Computed values

When a surface Mo atom (bonded to O and 10 Mo, and to O of the adsorbate; 1.1 Å below the adsorbate-free surface's top heavy atom; one of 2 alike) beside reacted SiMe3(OMe) (split into C3H9Si (on O) and CH3O (on Mo)) on 0.5 ML O(3-fold hollow)/Mo(110)-(2×1) (areal coverage of 0.89 per square nanometer) is calculated with RPBE ΔSCF on r2SCAN+rVV10 geometries (remark: its lab check passed, but had no case like this; other products may be lower), the core-level Mo 3d5/2 binding energy (from the Fermi level, calibrated to one measured line) is 228.11 eV and the core-level Mo 3d5/2 binding-energy shift (relative to the substrate's own line) is 0.21 eV.